YPd2In2 (P4/nmm, no. 129)
functional: DFT-r2SCAN
In 5p electron count per atom (filled states): 2.2
occupied In 5p band center relative to the Fermi level: -2.86 eV

Na2Ag2NpTe4 (C2/m, no. 12)
functional: r²SCAN+rVV10
b-axis hole effective mass: 0.27 m_e
hole effective mass at 4 degrees from the crystallographic c direction: 1.9 m_e
valence-band hole effective mass at an angle of 4° to the reciprocal axis a*: 7.6 m_e

Tl2SrThCl8 (Pmmm, no. 47)
functional: r²SCAN+rVV10
energy above the convex hull: 70 meV/atom
cohesive energy per atom: 4.14 eV atom⁻¹
ρ: 4.73 g cm⁻³
formation energy with SOC: -2.151 eV atom⁻¹

La2Pd4Ge3Bi (P-4m2, no. 115)
functional: DFT-r2SCAN
La 5d electron count per atom (filled states): 2.0
occupied La 5d band center relative to the Fermi level: -2.38 eV
La 4f electron count per atom (filled states): 0.2
occupied La 4f band center relative to the Fermi level: -1.94 eV
Pd 4d electron count per atom (filled states): 9.2
occupied Pd 4d band center relative to the Fermi level: -3.45 eV

K3Ag2Br7 (I4/mmm, no. 139)
functional: r²SCAN+rVV10
CIE 1976 lightness: 33
colour parameter a*: 31
colour coordinate b*: 28
CIELAB chroma: 42

FeCuAl (P4/nmm, no. 129)
functional: DFT-r2SCAN
logarithmic volume derivative of the magnetic moment: 1.07
B: 138 GPa

SrCu6Ge2 (P4/mmm, no. 123)
functional: DFT-HSE06
calculated band gap Eg: 0.0 eV

Ta5Fe4Ru (P4/mmm, no. 123)
functional: DFT-r2SCAN
average Bader volume of Ta: 14.5 Å3
average Bader volume of Fe: 14.0 Å3
average Bader volume of Ru: 18.1 Å3